DFT results

Q: What does r2SCAN+rVV10 give for HfF₄ adsorbed on the α-cristobalite SiO₂ (101) surface (4.9 single silanols nm⁻²) (molecularly adsorbed at 0.61 per nm²) (remark: this method missed its lab check)?
A: The E_ads (negative for stable adsorption) is -1.69 eV.

Q: What does ωB97M-V//r2SCAN+rVV10 give for ZnEt2 adsorbed on bare monoclinic HfO2(001) (molecularly adsorbed at 0.95 per nm²) (remark: not checked against measurements; the surface is metastable, as it has a lower form)?
A: The E_ads (negative for stable adsorption) is -1.97 eV.

Q: What does r2SCAN+rVV10 give for SiMe3(OMe) adsorbed on fluorinated α-Al2O3(0001), with 15.3 bridging F per nm² (molecularly adsorbed at 0.73 per nm²) (remark: not checked against measurements)?
A: The E_ads (negative for stable adsorption) is -0.42 eV.

Q: What does RPBE-D3//r2SCAN+rVV10 give for HfI₄ adsorbed on Cl-terminated Si(100)-(2×1) with one Cl per dimer atom (molecularly adsorbed at 0.85 per nm²) (remark: not checked against measurements; at best metastable, as a reacted form is lower in r2SCAN+rVV10)?
A: The E_ads (negative for stable adsorption) is -0.42 eV.